With RPBE//r²SCAN+rVV10, we obtain for the reaction H* + H* → H2(g) (recombinative desorption) at neighbouring atoms of two dimers in one row (Si-H and C-H) on (001)-(2×1) surface of Si, clean away from the reaction site (2.36 nm² cell) (remark: r2SCAN+rVV10 missed its lab check on barriers; a state with two lone dangling bonds may have a lower, spin-polarized form) an E$_a$ of 2.52 eV and a reverse activation energy from the adsorbed products of 0.99 eV.
With r²SCAN+rVV10, we obtain for the etch step *AlF + HF(g) → *AlF-F + H (on 1 O) (HF splitting its H-F bond; once the site has reacted with 1 HF) on clean α-Al$_2$O$_3$(0001) surface (1.37 nm² cell) (remark: not checked against measurements; a barrierless path may exist) a ΔE‡ relative to the adsorbed state of 0.53 eV, a transition state energy with respect to the separated reactants of -0.21 eV and a reverse activation barrier, E$_a$,rev of 0.24 eV.
With RPBE//rev-vdW-DF2, we obtain for the transfer of the cyclopentadienyl ring from adsorbed CpAl(N(CH$_3$)$_2$)2 to the Al/Sc-terminated Al$_3$Sc(111) surface to leave adsorbed Al(N(CH$_3$)$_2$)2 (remark: this method puts whole depositions too far uphill) a ΔE$_{rxn}$ (species adsorbed separately) of -1.23 eV.
Calculations on an F atom (bonded to Ta; F-Ta 1.88 Å; one of 3 alike) of intact adsorbed TaF5 on clean Si(100)-p(2×2) with buckled dimers (coverage 0.85 per nm²) with PBEsol ΔSCF on r²SCAN+rVV10 geometries (remark: its lab check passed, but had no case like this; partly dissociated, with a bond stretched by over 18%; less sure, as electrons probably drifted into a level that the hole pulls down) yield a F 1s binding energy (referenced to the vacuum level of the adsorbate-free surface, calibrated to one measured line) of 690.53 eV.
Calculations on adsorbed MoOF$_4$ on Mo(111) with RPBE//rev-vdW-DF2 (remark: the same calculation in rev-vdW-DF2 missed its lab check; some starts fell apart, so it may be short-lived) yield an adsorption energy (negative values indicate binding) of -3.18 eV and a ΔE$_{form}$ (ref. Mo(s), HF(g), H$_2$O(g), H$_2$(g)) of -4.45 eV.
Calculations on vacancy-compensated Ga-doped Pca2₁ Hf$_{0.5}$Zr$_{0.5}$O$_2$, Ga on 6.25% of cation sites and vacancies on 1.56% of O sites ((001) film at -2% biaxial strain, one quasi-random Hf15Zr15Ga2O63 cell) with DFT-r2SCAN (remark: not checked against measurements) yield a lattice parameter a of 5.158 angstrom, a lattice constant b of 4.937 angstrom and a lattice parameter c of 5.136 angstrom.
Calculations on a Ga atom (bonded to 5 O; 2.41 Å from the defect) at interstitial H (charge -1; as a hydroxyl; nearest metals Ga at 2.4 Å, In at 2.5 Å, In at 2.8 Å, Ga at 2.9 Å and Ga at 3.0 Å) in amorphous indium gallium oxide with an atomic In:Ga ratio of 1:2 with DFT-r2SCAN (remark: such values missed their lab check; a learned potential made the glass; it may ionize in a larger cell; metals trap two of the electrons, and in HSE06 such forms are almost never as stable as charge +1) yield a ⁷¹Ga quadrupole coupling constant (C_Q) of -21.1 MHz and a quadrupole asymmetry parameter η of 0.68.
Calculations on wurtzite AlN alloyed with Mg and Zr at 16.7% and 16.7% of the cation sites, respectively ((0001) film at +3% biaxial strain, one quasi-random Al32Mg8Zr8N48 cell) with DFT-PBEsol (remark: not checked against measurements) yield a longitudinal bulk acoustic wave velocity along the c axis, open circuit of 7.88 km s⁻¹.
Calculations on a surface Si atom (bonded to Si and 2 Ge, and to Hf of the adsorbate; 0.1 Å above the adsorbate-free surface's top heavy atom) beside the adsorbed product of the step Si-H* + Hf(NMe2)4 → Si-Hf(NMe2)3* + HNMe2 on Si0.5Ge0.5(100)-(2×1), with one H on each dimer atom (coverage 0.82 per nm²) with r²SCAN on r²SCAN+rVV10 geometries (remark: one random arrangement of the alloy; the product may have lower forms) yield a Bader charge on Si in the ground state of -0.11 e and a Bader charge on core-ionised Si, counting the hole's positive charge of -0.97 e.
With r²SCAN+rVV10, we obtain for near-interface oxygen vacancy in a-Al$_2$O$_3$/a-In$_3$GaZn$_2$O$_8$ (1.4 Å into the amorphous Al2O3 from interface 2, total charge 0, reaction: the O vacancy + H2 → 2 H on its cations) (remark: one path at one site in one model; not checked against measurements) an E$_{TS}$ relative to neutral site + H$_2$(g) of 1.31 eV and a final-state energy relative to the isolated neutral site and gas-phase H$_2$ of -0.96 eV.
With transition-state theory on RPBE with PBEsol's prefactor, we obtain for a single ruthenium adatom at the Bi-substituted A step (square microfacet) of Ru(0001), Bi in every third edge site (remark: the same calculation in r2SCAN+rVV10 missed its lab check on barriers; the adatom is metastable, as it's lower once it enters or rearranges the surface; functionals disagree on its spin; the added element's arrangement is assumed; the prefactor is assumed, and may be tenfold off) an exchange rate per path for step descent at 25 °C of 160000 s⁻¹, an exchange rate per path for step descent at 100 °C of 4.8e+06 s⁻¹, an exchange rate per path for step descent at 250 °C of 2.2e+08 s⁻¹ and an exchange rate per path for step descent at 400 °C of 1.9e+09 s⁻¹.
With DFT-r2SCAN, we obtain for a Ga atom (neighbours O at 1.77, 1.80, 1.87 and 1.88 Å; nearest metal In at 2.94 Å; 2.42 Å from the defect) at interstitial H (charge +1; as a hydroxyl; nearest metals Ga at 2.4 Å, Ga at 2.6 Å, In at 2.7 Å, In at 2.8 Å and Ga at 2.9 Å) in a-InGaZnO$_4$ cooled at a rate of 270 × 10¹² K/s (remark: such values missed their lab check; a learned potential made the glass; the sign means little, as η is near 1) a ⁷¹Ga quadrupole coupling constant (C_Q) of -19.7 MHz and a quadrupole asymmetry parameter η of 0.90.
With rev-vdW-DF2//r²SCAN+rVV10, we obtain for NH3 adsorbed on chlorinated rutile TiO2(110), with 2.6 terminal Cl and 2.6 bridging Cl per nm² (coverage 0.87 per nm², intact) (remark: not checked against measurements; depends on the slab's thickness) an E$_{ads}$ (negative for stable adsorption) of -1.43 eV.
With PBEsol ΔSCF on r²SCAN+rVV10 geometries, we obtain for a Cl atom (bonded to Si and Co of the surface) of reacted SiHCl3 (split into Cl2Si (on Co and Si), H (on Si) and Cl (on Co and Si)) on bare CoSi2(111), ending in a Si-Co-Si trilayer (coverage 0.91 per nm²) (remark: its lab check passed, but had no case like this; other products may be lower) a Cl 2p3/2 core-electron binding energy (CEBE) from E$_F$ on a scale anchored to one measured line of 198.88 eV.
Calculations on an ordered monolayer of the phosphonic acid C4H11O3P (R-PO(OH)2 → RPO3H* + H*, R = butyl, H* on a surface anion) on pristine (001) facet of monoclinic-phase WO$_3$ (3.69 molecules per nm², 2 per cell) with rev-vdW-DF2 (remark: this kind of calculation missed its lab check; such tilts were far too large; protons moved, so the layer isn't quite the equation's product) yield a tail tilt ⟨θ⟩ from the surface normal of 31 deg.
With DFT-r2SCAN, we obtain for Si migration by the interstitial mechanism in TiAlN2 [I41/amd] (an ordered alloy) (remark: not checked against measurements; a lower, disordered structure isn't counted) an E$_m$ along [100] of 1.38 eV, an activation energy for migration in three dimensions of 1.42 eV and a highest saddle-point energy along the Si diffusion path relative to bulk Si of 10.91 eV.
With optB88-vdW//rev-vdW-DF2, we obtain for a (211) slab of copper dialuminide (CuAl$_2$) [I4/mcm] (outer planes as cut: Al/Al/Al/Al at depths of 0.0/0.3/0.4/0.7 Å, axes: 6.0 × 6.0 × 4.9 Å) (remark: not checked against measurements) an electron work function of 4.31 eV.
Calculations on gaseous GeH2(GeH3)⁺ (singlet, cation of: (germyl)dihydridogermanium) with ωB97X-D3(BJ) yield an energy of zero-point vibrations of 1.042 eV, a lowest harmonic vibrational frequency of 31 cm^-1 and a highest harmonic vibrational frequency of 2270 cm^-1.
With B2GP-PLYP-D3(BJ)//ωB97X-D3(BJ), we obtain for the gas-phase dissociative ionization e⁻ + SnH3(OiPr) → SnH3 + OiPr⁺ (rearranged) + 2 e⁻ (remark: not checked against measurements) a 0 K thermochemical limit for the reaction of 8.99 eV.
With RPBE ΔSCF on r²SCAN+rVV10 geometries, we obtain for a surface Ti atom (bonded to 3 O, and to 2 F of the adsorbate; 1.0 Å above the adsorbate-free surface's top heavy atom) beside reacted F2 (split into 2 × F (on Ti)) on TiN(111), with a full layer of O in the places of the next N, and H on one O in three (coverage 1.08 per nm²) (remark: its lab check passed, but had no case like this; an idealized termination; other products may be lower) a ΔBE(Ti 2p3/2) vs. the substrate peak of 1.60 eV.
Calculations on Pca2_1 Hf$_{0.5}$Zr$_{0.5}$O$_2$:(Gd,Ga) with 6.25% Gd and 6.25% Ga on the cation sublattice and 3.12% charge-compensating V_O on the O sublattice (stress-free, one quasi-random Hf14Zr14Gd2Ga2O62 cell, single domain, axis 1 the long one and 3 along the polarization as counted from fluorite) with r²SCAN+rVV10 (remark: not checked against measurements) yield a piezoelectric charge coefficient (d33) of -3.2 pm/V, a piezoelectric charge coefficient (d31) of -0.7 pm/V, a piezoelectric charge coefficient (d32) of -2.4 pm/V, a piezoelectric charge coefficient (d15) of -0.2 pm/V, a piezoelectric charge coefficient (d24) of 8.8 pm/V and a d$_{33,f}$ with in-plane substrate clamping, along c of -4.20 pm/V.
Calculations on AbA-BcB-CaC-BcB stacked 4L MoSe$_2$ (sites lettered from the bottom, anions in capitals) with HSE06 on r²SCAN+rVV10 geometries (remark: not checked against measurements) yield a calculated band gap E$_g$ of 1.55 eV.
With PBEsol + Boltzmann transport with a constant relaxation time, we obtain for B2 Lu1 Os1 [Pnma] (r2SCAN structure, axes b < a < c) (remark: the same calculation in r2SCAN missed its lab check on Hall coefficients for a constant mean free path; a component's sign depends on the scattering that is assumed) an ordinary Hall effect (OHE) coefficient in a weak a-axis magnetic field at 295 K (negative for electrons) of -15.3 ×10⁻¹⁰ m³/C, a weak-field ordinary Hall coefficient at 295 K with the magnetic field along the b axis of -2.15 ×10⁻¹⁰ m³/C, an ordinary Hall coefficient R$_0$ in the low-field limit (T = 295 K, H ∥ c, negative for electrons) of -3.39 ×10⁻¹⁰ m³/C and an ordinary R$_H$ at 295 K (low-field limit, directional average, negative if electron-like) of -6.95 ×10⁻¹⁰ m³/C.
With RPBE on rescaled rev-vdW-DF2 geometries, we obtain for the Ta_Si defect 4.4 Å beneath the Co/Si-terminated (100) surface of CoSi (remark: the same calculation in rev-vdW-DF2 missed its lab check on pure metals; the clean slab may be magnetic) an E$_{sub}$ (Ta replacing Si, solid Ta and Si as references) of 1.26 eV.
With harmonic transition-state theory on optB88-vdW//rev-vdW-DF2, we obtain for the reaction SiH3Cl* → SiH3* + Cl* on Si-terminated tetragonal MoSi2(112) precovered with 16.9 Si per nm² (1.24 nm² cell) (remark: the same calculation in rev-vdW-DF2 missed its lab check on clean surfaces' barriers; the layer has a lower arrangement that the search missed; the surface itself rearranges; counts from the reactant's rearranged layer) a log₁₀ of the surface reaction probability per collision from the gas phase at 300 °C of -5.3.
Calculations on wurtzite Al0.83Sc0.17N with Ga on 50% of the cation sites (stress-free, one quasi-random Ga24Al16Sc8N48 cell, single domain) with DFT (LDA) (remark: not checked against measurements) yield an elastic stiffness C$_{11}$ of 328 GPa, an elastic stiffness C$_{12}$ of 146 GPa, an elastic stiffness C$_{13}$ of 124 GPa, an elastic stiffness C$_{33}$ of 305 GPa and an elastic stiffness C$_{44}$ of 89 GPa.
With rev-vdW-DF2, we obtain for the band of the Si-O stretch of OH bonded to Si (mixed with the bend of OH bonded to Si; motion of the slab's own bonds; the lower in wavenumber of 2 such; one mode per cell) at the reacting site after the step O-H* + MoOCl4 → O-MoOCl3* + HCl on α-cristobalite SiO2(101) with 4.9 single silanols per nm² (1.6 nm² cell) (remark: the product may have lower forms) an avg. bond length (stretching bonds) of 1.645 angstrom.
Calculations on gaseous GeCl2(NCMe) (name: (acetonitrile)dichlorogermanium) with ωB97M-V without VV10//ωB97X-D3(BJ) yield an electric dipole moment of 7.07 D.
With DFT-r2SCAN, we obtain for Cl at the Cu(111)/TaN(0001) coincidence interface with N-terminated WC-type TaN (substituting on the most open Cu site, one solute atom per 0.66 nm², matched at 4:3 surface cells, rotated by 30°, TaN strained by -0.6% and -0.6%) (remark: not checked against measurements; an idealized interface, with no sites tried inside the TaN) a solute binding energy relative to a substitutional site in bulk Cu, negative if bound of 0.25 eV.
Calculations on the reaction CH2CC* + O* → CHCC* + OH* on Rh(211) with r²SCAN+rVV10//rev-vdW-DF2 (remark: the same calculation in rev-vdW-DF2 missed its lab check; the slab's lower magnetic state isn't used) yield a barrier height from the separately adsorbed reactants of 1.32 eV.
With DFT-HSE06, we obtain for a vanadium dopant on a Si site in alpha-silicon nitride (on the 6c site with 4 N neighbours at a mean 1.74 Å) a nearest-neighbor V-N distance (charge state +1) of 1.78 angstrom, an off-centre displacement of the V atom at charge +1 of 0.04 angstrom, a nearest-neighbor V-N distance (charge state 0) of 1.82 angstrom, an off-centre displacement of the V atom at charge 0 of 0.12 angstrom, a nearest-neighbor V-N distance (charge state -1) of 1.87 angstrom and an off-centre displacement of the V atom at charge -1 of 0.20 angstrom.
With ωB97M-V/C-PCM//B3LYP-D4, we obtain for the aqueous-phase reaction between HF and Si(SiH$_3$)$_4$ forming SiF(SiH$_3$)$_3$ and SiH$_4$ (undissociated molecules at 1 mol/L in pure water, no explicit solvent) (remark: checked against only a few measurements) a free energy of reaction ΔG$_r$ (T = 25 °C) of -79.9 kJ/mol.